Simulation summary

r²SCAN gives Ti6TaSn (space group Amm2) an average Bader charge of Ti of 0.62 e, an average Bader charge of Ta of -2.04 e and an average Bader charge of Sn of -1.70 e.
r²SCAN gives TlAg(BF$_{4}$)$_{2}$ (space group R$\bar{3}$, No. 148) an average Bader charge of Tl of 0.94 e, an average Bader charge of Ag of 0.86 e, an average Bader charge of B of 2.52 e and an average Bader charge of F of -0.85 e.
r2SCAN+U predicts that the strontium silver iron fluoride SrAg$_{2}$FeF$_{8}$ (space group P2/m, No. 10) has an average Bader charge of Ag of 1.06 e, an average Bader charge of Sr of 1.74 e, an average Bader charge of Fe of 2.14 e and an average Bader charge of F of -0.75 e.
r2SCAN+rVV10 predicts that Ca$_{3}$AgBi$_{3}$ intermetallic (space group C2/m, No. 12) has an average Bader charge of Ca of 1.38 e, an average Bader charge of Ag of -0.44 e and an average Bader charge of Bi of -1.23 e.
r²SCAN predicts that Co$_{5}$Ni$_{4}$Ir intermetallic (space group P1, No. 1) has an average Bader charge of Co of 0.20 e, an average Bader charge of Ni of -0.07 e and an average Bader charge of Ir of -0.74 e.
r²SCAN gives Sr$_{2}$Ag$_{6}$Sn intermetallic (space group P$\bar{3}$m1, No. 164) an average Bader charge of Sr of 1.38 e, an average Bader charge of Ag of -0.39 e and an average Bader charge of Sn of -0.45 e.
r2SCAN+rVV10 predicts that PrDyYb2S6 (space group P21/m) has an average Bader charge of Pr of 1.96 e, an average Bader charge of Dy of 1.96 e, an average Bader charge of Yb of 1.86 e and an average Bader charge of S of -1.27 e.
r²SCAN gives Y2FeIr2 (space group Immm) an average Bader charge of Y of 1.69 e, an average Bader charge of Fe of 0.17 e and an average Bader charge of Ir of -1.77 e.
r²SCAN predicts that TbCd2 (space group P6/mmm) has an average Bader charge of Tb of 1.40 e and an average Bader charge of Cd of -0.70 e.
r²SCAN predicts that the lanthanum scandium ruthenium silicide LaScRuSi$_{2}$ (space group I$\bar{4}$m2, No. 119) has an average Bader charge of La of 1.45 e, an average Bader charge of Sc of 1.50 e, an average Bader charge of Ru of -1.00 e and an average Bader charge of Si of -0.97 e.
r2SCAN+rVV10 predicts that the strontium silver antimonide SrAgSb (space group P6$_{3}$/mmc, No. 194) has an average Bader charge of Sr of 1.44 e, an average Bader charge of Ag of -0.38 e and an average Bader charge of Sb of -1.05 e.
r²SCAN gives Sc$_{6}$Pt$_{5}$Zn intermetallic (space group Immm, No. 71) an average Bader charge of Sc of 1.65 e, an average Bader charge of Pt of -1.85 e and an average Bader charge of Zn of -0.65 e.
r²SCAN predicts that Zr$_{5}$NiSn$_{3}$ intermetallic (space group P6$_{3}$/mcm, No. 193) has an average Bader charge of Zr of 1.22 e, an average Bader charge of Ni of -1.40 e and an average Bader charge of Sn of -1.57 e.
r²SCAN predicts that Sr$_{2}$LaAg$_{3}$ intermetallic (space group Cmmm, No. 65) has an average Bader charge of Sr of 1.29 e, an average Bader charge of La of 1.32 e and an average Bader charge of Ag of -1.30 e.
r2SCAN+U gives LiTl2MnF6 (space group I4/mmm) an average Bader charge of Li of 0.93 e, an average Bader charge of Tl of 0.89 e, an average Bader charge of Mn of 2.03 e and an average Bader charge of F of -0.79 e.
r²SCAN gives the magnesium copper arsenide MgCu$_{4}$As$_{2}$ (space group P4$_{2}$/mnm, No. 136) an average Bader charge of Mg of 1.66 e, an average Bader charge of Cu of 0.12 e and an average Bader charge of As of -1.07 e.
r²SCAN gives LaHO (lanthanum oxyhydride) (space group P4/nmm, No. 129) an average Bader charge of La of 2.05 e, an average Bader charge of O of -1.38 e and an average Bader charge of H of -0.67 e.
r²SCAN predicts that the copper platinum selenide CuPtSe$_{4}$ (space group P2/m, No. 10) has an average Bader charge of Cu of 0.50 e, an average Bader charge of Pt of 0.14 e and an average Bader charge of Se of -0.16 e.
r²SCAN predicts that La$_{2}$YPdPt$_{2}$Sn$_{3}$ (space group Amm2, No. 38) has an average Bader charge of La of 1.51 e, an average Bader charge of Y of 1.75 e, an average Bader charge of Pd of -1.01 e, an average Bader charge of Pt of -1.66 e and an average Bader charge of Sn of -0.15 e.
r2SCAN+rVV10 predicts that Sc5PTe5 (space group C2/m) has an average Bader charge of Sc of 1.63 e, an average Bader charge of P of -1.95 e and an average Bader charge of Te of -1.24 e.
r2SCAN+rVV10 gives the radium protactinium phosphide Ra$_{2}$PaP$_{3}$ (space group C2/m, No. 12) an average Bader charge of Ra of 1.36 e, an average Bader charge of Pa of 2.01 e and an average Bader charge of P of -1.58 e.
r²SCAN gives the scandium rhodium gallium boride Sc$_{2}$Rh$_{5}$GaB$_{2}$ (space group P4/mbm, No. 127) an average Bader charge of Sc of 1.65 e, an average Bader charge of Rh of -0.69 e, an average Bader charge of Ga of 0.40 e and an average Bader charge of B of -0.12 e.
r2SCAN+rVV10 gives the strontium calcium palladium antimonide Sr$_{2}$CaPd$_{3}$Sb$_{4}$ (space group P$\bar{4}$m2, No. 115) an average Bader charge of Sr of 1.43 e, an average Bader charge of Ca of 1.34 e, an average Bader charge of Pd of -0.73 e and an average Bader charge of Sb of -0.51 e.
r²SCAN predicts that Hf$_{2}$V$_{3}$Ga$_{4}$ intermetallic (space group P2$_{1}$/c, No. 14) has an average Bader charge of Hf of 1.38 e, an average Bader charge of V of 0.74 e and an average Bader charge of Ga of -1.24 e.